Calculated properties

[HSE06 hybrid DFT] HfCuSn (space group P63mc), +2% uniaxial strain along [1-100], other dimensions held: computed band gap = 0.00 eV
[PET-OMAD-S (machine-learned potential)] CuRu2W (space group #225): bulk modulus = 276 GPa
[PET-OMat-S+D3(BJ) (machine-learned potential)] CsAlSi (space group P63/mmc): elastic constant C44 = 9.70 GPa, Poisson's ratio (Hill average) = 0.248, longitudinal speed of sound in a polycrystal = 4.193 km/s, transverse speed of sound in a polycrystal = 2.428 km/s, elastic Debye temperature = 253.1 K
[AM05] AuCrHf2C (space group #123), at 4 GPa: density of states within about 0.2 eV of the Fermi level = 0.689 states/eV per atom
[vdW-DF] NaK2I3 (space group #71): elastic Debye temperature = 149.7 K
[MACE-MPA-0 (machine-learned potential)] ZnMo4C2P (space group #187): formation energy = -0.20 eV/atom
[HSE06 hybrid DFT] Y4PAsBi2 (space group #10): formation energy = -1.45 eV/atom
[HSE06 hybrid DFT] Pt2HfSi2 (space group #139): lowest optical phonon at the zone centre (negative if imaginary) = -62.16 cm⁻¹
[HSE06 hybrid DFT] GaHg2AgSe2S2 (space group #8): computed band gap = 0.68 eV
[r2SCAN meta-GGA] GaB4N4Sb (space group #44) (remark: without LO-TO splitting): highest zone-center phonon = 1105 cm-1
[HSE06 hybrid DFT] rock-salt CaSe, +1.5% uniaxial strain along [111], other dimensions held: computed band gap = 3.04 eV [experiment: unstrained CaSe (NaCl type, Fm-3m): band gap = 3.85 eV (single crystal, 2 K, indirect, X conduction band to Gamma valence band)]
[LAK] Pt4Nb (space group #87): density of states within about 0.2 eV of the Fermi level = 0.948 states/eV per atom
[HSE06 hybrid DFT] Ni5SbTe2 (space group I4/mmm): density of states within about 0.2 eV of the Fermi level = 0.401 states/eV per atom
[DFT (PBEsol)] Zn2SrBa3P2Sb2 (space group #6): lowest optical phonon at the zone centre (negative if imaginary) = 45.11 cm⁻¹
[HSEsol+SOC] WZr3 (space group #223): density of states within about 0.2 eV of the Fermi level = 1.200 states/eV per atom
[AM05] Cd2ZnPd3Mg3Ba3 (space group #8) (remark: doubtful: it includes the strain energy of another functional's geometry): formation energy = -0.37 eV/atom